First-principles data

InGa₅As₂PSb₃ (Cm) / SevenNet-l3i5 (machine-learned potential) / bulk elastic modulus: 45 GPa
Cu₂WS₂Se₂ (P2) / PBE+D3(BJ) / bulk elastic modulus: 29 GPa
Mg₂TiGeO₆ (R3) / MACE-MPA-0 (machine-learned potential) / bulk elastic modulus: 158 GPa
HfPtSi2 (Pmn21) / PET-OMat-S (machine-learned potential) / bulk elastic modulus: 158 GPa
magnesium zinc oxide (Mg₄ZnO₅) (Immm) / rigid-ion Morse (force field) / bulk elastic modulus: 172 GPa
In₃Al₃AsP₂Bi₃ (Cm) / GGA-PBE / bulk elastic modulus: 45 GPa
In3GaPSbAs2 (Pm) / PET-OMAD-S (machine-learned potential) / bulk elastic modulus: 54 GPa
Sn₄TeSe₃ (Pm3̄m) / PET-MAD-S 1.6 (machine-learned potential) / bulk elastic modulus: 46 GPa
Cs-Rb-Au-Sn compound CsRb₃Au₇Sn₂ (R3m) / PET-OMat-S (machine-learned potential) / bulk elastic modulus: 33 GPa
Mg₄AsBr₄Cl (P6̄) / LDA / bulk elastic modulus: 38 GPa
zinc cadmium oxide (ZnCdO₂) (P4̄m2) / GGA-PBE / bulk elastic modulus: 109 GPa
calcium magnesium silicide (CaMgSi) (F4̄3m) / GGA-PBE / bulk elastic modulus: 44 GPa
indium gallium telluride (In₂GaTe₃) (P3̄m1) / MACE-MPA-0 (machine-learned potential) / bulk elastic modulus: 38 GPa
gallium antimonide (GaSb) / GGA-PBE (remark: doubtful: the k-mesh, or the interpolation on it, may be too coarse) / bulk elastic modulus: 45 GPa [measured: bulk modulus 56 GPa (zincblende)]
CoRuNi3Si10 (Imm2) / PET-OMat-S (machine-learned potential) / bulk elastic modulus: 156 GPa
Na3Ba3BiP2 (P-6) / SevenNet-l3i5 (machine-learned potential) / bulk elastic modulus: 30 GPa
Ta3Nb3As2P4 (Cm) / MACE-MPA-0 (machine-learned potential) / bulk elastic modulus: 207 GPa
Cd₆Te₅Se (P31m) / GGA-PBE / bulk elastic modulus: 37 GPa
Pt-Ni compound PtNi₄ (C2/m) / MACE-MPA-0 (machine-learned potential) / bulk elastic modulus: 216 GPa
Si₂GeS₆ (C2) / PET-OMAD-S+D3(BJ) (machine-learned potential) / bulk elastic modulus: 37 GPa
Al3Ga3As4P2 (Cm) / PET-MAD-S 1.6 (machine-learned potential) / bulk elastic modulus: 70 GPa
tungsten molybdenum silicide (W₂MoSi₆) (C222) / SevenNet-0 (machine-learned potential) / bulk elastic modulus: 207 GPa
Co-Ni-Cu compound CoNiCu₂ (Cm) / EAM (force field) / bulk elastic modulus: 141 GPa
InGaAlP3 (P3m1) / GGA-PBE / bulk elastic modulus: 72 GPa